First-principles data

Within r²SCAN, Rh7SnBi2Te2 [C2/m] is found to have an absorptive part of the interband relative permittivity at 3 eV of 13 and an absorptive part of the interband relative permittivity at 5 eV of 6.3.

Bi₂SnGa₂ [I4/mmm] was studied in r2SCAN+rVV10, where its absorptive part of the interband relative permittivity at 3 eV equals 13 and its absorptive part of the interband relative permittivity at 5 eV equals 2.7.

Within r²SCAN, Rh₅ScCa₂B₂ [P4/mbm] is found to have an absorptive part of the interband relative permittivity at 3 eV of 9.7 and an absorptive part of the interband relative permittivity at 5 eV of 9.2.

Within r2SCAN+rVV10, Y6Sb3AsSe2 [C2/m] is found to have an absorptive part of the interband relative permittivity at 0.5 eV of 0.78, an absorptive part of the interband relative permittivity at 0.75 eV of 0.78, an absorptive part of the interband relative permittivity at 1 eV of 0.71, an absorptive part of the interband relative permittivity at 1.25 eV of 2.2, an absorptive part of the interband relative permittivity at 1.5 eV of 4.1 and an absorptive part of the interband relative permittivity at 2 eV of 6.6.

PtPd₄Zr₂ [C2/m] was studied in r²SCAN, where its absorptive part of the interband relative permittivity at 0.5 eV equals 46, its absorptive part of the interband relative permittivity at 0.75 eV equals 39, its absorptive part of the interband relative permittivity at 1 eV equals 25, its absorptive part of the interband relative permittivity at 1.25 eV equals 20, its absorptive part of the interband relative permittivity at 1.5 eV equals 20 and its absorptive part of the interband relative permittivity at 2 eV equals 17.

Within r²SCAN, AlAuBa [P2₁3] is found to have an absorptive part of the interband relative permittivity at 3 eV of 8.2 and an absorptive part of the interband relative permittivity at 5 eV of 3.9.

Sc₂SbSe [Pnma] was studied in r²SCAN, where its absorptive part of the interband relative permittivity at 3 eV equals 10 and its absorptive part of the interband relative permittivity at 5 eV equals 9.0.

Ir₄NbLa₂Ge₃ [P4̄m2] was studied in r²SCAN, where its absorptive part of the interband relative permittivity at 0.5 eV equals 48, its absorptive part of the interband relative permittivity at 0.75 eV equals 35, its absorptive part of the interband relative permittivity at 1 eV equals 28, its absorptive part of the interband relative permittivity at 1.25 eV equals 20, its absorptive part of the interband relative permittivity at 1.5 eV equals 19 and its absorptive part of the interband relative permittivity at 2 eV equals 15.

Within r²SCAN, Pt₃Y₄ [R3̄] is found to have an absorptive part of the interband relative permittivity at 3 eV of 7.3 and an absorptive part of the interband relative permittivity at 5 eV of 8.9.

Within r²SCAN, ordered LaNiSb₀.₅As₀.₅ [P6̄m2] is found to have an absorptive part of the interband relative permittivity at 3 eV of 9.1 and an absorptive part of the interband relative permittivity at 5 eV of 12.

Au₅Pd₆Sc [Immm] was studied in r²SCAN, where its absorptive part of the interband relative permittivity at 3 eV equals 13 and its absorptive part of the interband relative permittivity at 5 eV equals 5.7.

Within r²SCAN, PtCu8Au2 [Immm] is found to have an absorptive part of the interband relative permittivity at 0.5 eV of 81, an absorptive part of the interband relative permittivity at 0.75 eV of 41, an absorptive part of the interband relative permittivity at 1 eV of 26, an absorptive part of the interband relative permittivity at 1.25 eV of 16, an absorptive part of the interband relative permittivity at 1.5 eV of 14 and an absorptive part of the interband relative permittivity at 2 eV of 13.